When a neutral Cu antisite on the Ni site (next to 7 Cu, 4 Ni and 1 Ta) in monoclinic TaNi6Cu5 (P2/m, #10) (24-site supercell, all Δμ = 0 relative to the elemental phases) is calculated with PBEsol, the E_form is 0.17 eV.

We ran r2SCAN on a neutral Y interstitial in tetragonal Y2PdAg (P4/mmm, #123) (32-site supercell, all Δμ = 0 relative to the elemental phases) and found that its E_form is 3.59 eV.

When the neutral Cd vacancy (next to 2 S and 2 Te) in tetragonal ordered CdS0.25Te0.75 (P-4m2, #115) (32-site supercell, all Δμ = 0 relative to the elemental phases) is calculated with MACE-MPA-0 (machine-learned potential), the E_form is 1.74 eV.

We ran PBEsol on the neutral F vacancy (site 2 of 3) in monoclinic BaTiF5 (C2/c, #15) (42-site supercell, all Δμ = 0 relative to the elemental phases) and found that its E_form is 5.96 eV.

We ran r2SCAN+rVV10 on a neutral As vacancy (site 3 of 4) in As8Te3 (C2/m) (33-atom cell, Te-rich) (remark: doubtful: it includes the strain energy of another functional's geometry) and found that its E_form is 0.20 eV.

When a neutral Se antisite on the Te site (site 1 of 3) in a sheet of InGa5Te3Se3 (36-site supercell, all Δμ = 0 relative to the elemental phases) is calculated with PBEsol, the E_form is -0.51 eV.

We ran r2SCAN on the neutral S vacancy in hexagonal MoSTe (P-6m2, #187) (54-site supercell, all Δμ = 0 relative to the elemental phases) (remark: doubtful: it includes the strain energy of another functional's geometry) and found that its E_form is 3.34 eV.

We ran r2SCAN+rVV10 on a neutral O interstitial in Mg2YAg (Cmcm) (32-atom cell, from the pure elements) and found that its E_form is -5.17 eV.

We ran r2SCAN+rVV10 on the neutral Si vacancy (next to 2 Si, 4 Ta and 2 V) in monoclinic TiTa2VSi8 (C2, #5) (36-site supercell, all Δμ = 0 relative to the elemental phases) (remark: doubtful: it includes the strain energy of another functional's geometry) and found that its E_form is -0.74 eV.

We ran r2SCAN on a neutral N vacancy (site 4 of 4) in Hf4NbCN4 (Cm) (30-atom cell, from the pure elements) (remark: doubtful) and found that its E_form is 3.50 eV.

When the neutral Se vacancy (next to 3 Cu and 1 Ti) in tetragonal TiCu6GeSe8 (I-4m2, #119) (32-site supercell, all Δμ = 0 relative to the elemental phases) is calculated with HSE06 (remark: doubtful: it includes the strain energy of another functional's geometry), the E_form is 1.47 eV.

When the neutral Si vacancy (site 1 of 3) in monoclinic ordered Si0.5Ge0.5 (C2, #5) (30-atom cell, Ge-rich growth conditions) is calculated with OFR2 (remark: doubtful: it includes the strain energy of another functional's geometry), the E_form is 3.29 eV.

When a neutral Na antisite on the S site in trigonal Na2SO3 (P-3, #147) (36-site supercell, all Δμ = 0 relative to the elemental phases) is calculated with HSE06 (remark: doubtful: it includes the strain energy of another functional's geometry), the E_form is 7.14 eV.

When the neutral Ti vacancy (next to 12 Ti) in tetragonal Ti3Cu (P4/mmm, #123) (32-atom cell, Cu-rich growth conditions) is calculated with BEEF-vdW (remark: doubtful: it includes the strain energy of another functional's geometry), the E_form is 2.88 eV.

We ran LAK on a neutral Pd antisite on the Al site in hexagonal SrPd2Al (P6_3/mmc, #194) (32-site supercell, all Δμ = 0 relative to the elemental phases) (remark: doubtful: it includes the strain energy of another functional's geometry) and found that its E_form is 1.03 eV.

When a neutral Co antisite on the B site in rhombohedral TlCoB2O6 (R-3, #148) (30-site supercell, all Δμ = 0 relative to the elemental phases) is calculated with HSE06 (remark: doubtful: it includes the strain energy of another functional's geometry), the E_form is 3.52 eV.

When the neutral Ga vacancy (site 1 of 6) in trigonal InGa6AlN8 (P3m1, #156) (48-site supercell, all Δμ = 0 relative to the elemental phases) is calculated with PBEsol, the E_form is 7.62 eV.

We ran PET-OMAD-S (machine-learned potential) on the neutral Zr vacancy (next to 1 C and 2 O) in monoclinic Zr4CO (P2/m, #10) (24-site supercell, all Δμ = 0 relative to the elemental phases) and found that its E_form is 2.83 eV.

When a neutral Au antisite on the Zr site (14-fold site) in orthorhombic Zr3AuC (Cmcm, #63) (30-site supercell, all Δμ = 0 relative to the elemental phases) is calculated with PET-MAD-S 1.6 (machine-learned potential), the E_form is 2.04 eV.

When the neutral Rb vacancy (12-fold site) in cubic Rb3CoH6 (Fm-3m, #225) (40-site supercell, all Δμ = 0 relative to the elemental phases) is calculated with LDA (remark: doubtful: it includes the strain energy of another functional's geometry), the E_form is 2.18 eV.

When a neutral Ga vacancy (site 3 of 6) in InGa6AsSb6 (P1) (42-atom cell, from the pure elements) is calculated with PBEsol (remark: doubtful: it includes the strain energy of another functional's geometry), the E_form is 1.82 eV.

When a neutral Te antisite on the Se site (site 2 of 3) in monoclinic Ga8TeSe3S4 (Pm, #6) (32-site supercell, all Δμ = 0 relative to the elemental phases) is calculated with HSE06+D3(BJ) (remark: doubtful: it includes the strain energy of another functional's geometry), the E_form is 0.65 eV.

We ran HSE06 on a neutral Ag interstitial in Ag3GaBi3S8 (R-3m) (30-atom cell, from the pure elements) (remark: doubtful: it includes the strain energy of another functional's geometry) and found that its E_form is -0.83 eV.

We ran TM on the neutral O vacancy (next to 1 Nb) in tetragonal VNbW2O10 (P4mm, #99) (28-site supercell, all Δμ = 0 relative to the elemental phases) (remark: doubtful: it includes the strain energy of another functional's geometry) and found that its E_form is 6.11 eV.